First-principles data

* monoclinic VTaInO$_{6}$ [C2/c]: r²SCAN+U net spin moment 0.1 Bohr magnetons per atom
* rhombohedral Sb$_{2}$TeS$_{2}$ [R3m]: r²SCAN+rVV10 occupied Te 5p band center relative to the valence band maximum -2.63 eV, sulfur 3p occupation number per atom 4.6, occupied S 3p band center relative to the valence band maximum -3.10 eV
* TmMnO3 [Pnma]: r²SCAN+U effective DOS N$_{v}$ (T = 300 K) 1.1e+20 per cm³, E(VB) − E(VB−1) in the spin channel of the valence-band maximum 0.59 eV, energy offset to the valence-band maximum of the other spin channel 1.75 eV
* orthorhombic potassium tetrachlorostannate(II) [Cmmm], recoil-free γ-ray resonance absorption by tin-119: r²SCAN+rVV10 Sn isomer shift δ (vs. CaSnO$_{3}$ or SnO$_{2}$) 4.38 mm/s, quadrupole splitting ΔE$_{Q}$ of Sn -0.27 mm/s, main component V$_{zz}$ of the EFG tensor at Sn 3.07 ×10²¹ V/m², electric field gradient asymmetry η at the tin nucleus 0.56
* orthorhombic AlNi$_{2}$Hf$_{2}$ [Cmmm]: r2SCAN product of resistivity and electron mean free path along the least favourable axis 18.7 ×10⁻¹⁶ Ω m²
* monoclinic La$_{2}$BC [C2/m]: r²SCAN+rVV10 density of states at the Fermi energy 0.70 per eV per atom
* hexagonal ZnMgY [P6$_{3}$/mmc]: r2SCAN volume 22 Å3/atom
* monoclinic W$_{2}$AgYO$_{8}$ [C2/m]: r2SCAN 44 component of the elastic stiffness tensor in Voigt notation 25.0 GPa, 55 component of the elastic stiffness tensor in Voigt notation 57.4 GPa, 66 component of the elastic stiffness tensor in Voigt notation 45.6 GPa, 15 component of the elastic stiffness tensor in Voigt notation 11.8 GPa, 25 component of the elastic stiffness tensor in Voigt notation 9.5 GPa, 35 component of the elastic stiffness tensor in Voigt notation 3.2 GPa
* rhombohedral GaIn$_{3}$Pd$_{4}$ [R3]: r2SCAN Re(ε) at 633 nm -8.7, optical dielectric constant (imaginary part, 633 nm) 24
* tetragonal Zn$_{2}$Pd$_{4}$ZrHf [P4/mmm]: r2SCAN volume 16 Å3/atom
* HfGa2Al8 [Immm]: r2SCAN magnitude of the Ga quadrupole coupling constant 32.3 MHz, highest-frequency Ga NQR line 16.3 MHz
* PbCdAs2O7 [P-1]: r2SCAN nearest-neighbour bond length d(As–O) 1.66 Å, nearest-neighbour bond length d(Cd–O) 2.24 Å, nearest-neighbour bond length d(Pb–O) 2.54 Å
* hexagonal CuMg$_{14}$Y [P-6m2]: r2SCAN absorption cross section per unit volume of a small sphere in water from 400 to 700 nm 11 μm²/μm³, absorption cross section per unit volume of a small sphere in water from 700 to 1350 nm 1.8 μm²/μm³
* orthorhombic ZnFe [Pmma]: r2SCAN average net Bader charge per Fe atom 0.08 e, average net Bader charge per Zn atom -0.08 e
* monoclinic MnNi$_{2}$Cl$_{6}$ [C2/m]: r²SCAN+U+rVV10 in-plane electron mass 4.4 m_0, electron DOS mass m$_{de}$ 13 m_0, effective density of states for electrons at T = 300 K 1.2e+21 per cm³, gap to the next-higher conduction band in the same spin channel 0.00 eV, effective mass of holes 2.6 m_0, in-plane m$_{h}$* 1.7 m_0
* MgCoCr4O8 [I-4m2]: r²SCAN+U electron mass m* in the basal (ab) plane 2.9 m_0, conduction-band effective mass along c 2.3 m_0
* triclinic C$_{10}$H$_{12}$N$_{4}$O$_{5}$S [P1]: r²SCAN+rVV10 main component V$_{zz}$ of the EFG tensor at S -18.9 ×10²¹ V/m², electric field gradient asymmetry η at the sulfur nucleus 0.96, magnitude of the S quadrupole coupling constant 31.8 MHz, highest-frequency S NQR line 18.2 MHz
* TlCrGeCl6 [P312]: r²SCAN+U+rVV10 in-plane (ab) hole effective mass 2.9 m_0, effective hole mass along the crystallographic c axis 2.4 m_0
* rhombohedral PdNi$_{3}$Ti$_{4}$ [R-3m]: r2SCAN nearest-neighbour bond length d(Ti–Ni) 2.46 Å, nearest-neighbour bond length d(Ti–Pd) 2.69 Å
* monoclinic RuRhCa$_{2}$O$_{6}$ [P2$_{1}$/c], recoil-free γ-ray resonance absorption by ruthenium-99: r2SCAN δ$_{IS}$ (Ru, rel. to Ru metal) -0.07 mm/s, Mössbauer quadrupole coupling of ruthenium -0.16 mm/s, main component V$_{zz}$ of the EFG tensor at Ru -2.10 ×10²¹ V/m², electric field gradient asymmetry η at the ruthenium nucleus 0.42
* monoclinic HgAg$_{2}$GeSe$_{2}$S$_{2}$ [C2]: r²SCAN+rVV10 electron effective mass at 8° from c* 0.12 m_0, electron m* (∥ b) 0.14 m_0, m$_{e}$* at 8° from a 0.18 m_0
* antiperovskite SnMn$_{3}$N: r2SCAN nearest-neighbour bond length d(Mn–N) 2.04 Å, nearest-neighbour bond length d(Mn–Sn) 2.89 Å
* cubic Ru$_{4}$Ca$_{3}$Ge$_{4}$ [I-43m]: r2SCAN density of states at the Fermi energy 0.35 per eV per atom
* monoclinic CrSrF$_{5}$ [C2/c]: r²SCAN+U shifted to the HSE06 gap long-wavelength index of refraction 1.46, electronic part of the relative permittivity (ε$_{el}$) 2.12, real refractive index (589 nm) 1.46, long-wavelength refractive-index anisotropy 0.034, birefringence at 589 nm 0.036, V$_{d}$ 74
* monoclinic SnHgAg$_{2}$Te$_{2}$Se$_{2}$ [C2]: r²SCAN+rVV10 44 component of the elastic stiffness tensor in Voigt notation 17.5 GPa, 55 component of the elastic stiffness tensor in Voigt notation 11.1 GPa, 66 component of the elastic stiffness tensor in Voigt notation 18.4 GPa, 15 component of the elastic stiffness tensor in Voigt notation -3.9 GPa, 25 component of the elastic stiffness tensor in Voigt notation 1.1 GPa, 35 component of the elastic stiffness tensor in Voigt notation 6.8 GPa
* monoclinic Nb$_{2}$Ta$_{8}$Ti [C2/m]: r2SCAN absolute local spin moment on Ti including SOC 0.57 Bohr magnetons
* trigonal Mn$_{8}$Ta$_{3}$Ti [P3m1]: r2SCAN shear modulus 112 GPa, E 249 GPa, transverse contraction ratio 0.11, density 10 g/cm³, incompressibility K 106 GPa, universal anisotropy index A^U 0.04
* orthorhombic Pd$_{6}$NiMo$_{2}$ [Fmmm]: r2SCAN volume 15 Å3/atom
* cubic Al$_{3}$Co$_{2}$Si [Fd-3m]: r2SCAN 11 component of the elastic stiffness tensor in Voigt notation 319 GPa, 12 component of the elastic stiffness tensor in Voigt notation 87.4 GPa, 44 component of the elastic stiffness tensor in Voigt notation 101 GPa
* tetragonal RhCoLaAs$_{2}$ [P4/nmm]: r2SCAN 11 component of the elastic stiffness tensor in Voigt notation 233 GPa, 12 component of the elastic stiffness tensor in Voigt notation 82.8 GPa, 13 component of the elastic stiffness tensor in Voigt notation 104 GPa, 33 component of the elastic stiffness tensor in Voigt notation 237 GPa, 44 component of the elastic stiffness tensor in Voigt notation 86.7 GPa, 66 component of the elastic stiffness tensor in Voigt notation 70.9 GPa
* triclinic C$_{20}$H$_{6}$F$_{10}$N$_{2}$O$_{2}$ [P-1]: r²SCAN+rVV10 nitrogen 2p occupation number per atom 3.7, occupied N 2p band center relative to the valence band maximum -5.62 eV, fluorine 2p occupation number per atom 5.2, occupied F 2p band center relative to the valence band maximum -6.46 eV
* monoclinic lead monosulfide [P2$_{1}$/m]: r²SCAN+rVV10 46 component of the elastic stiffness tensor in Voigt notation 1.1 GPa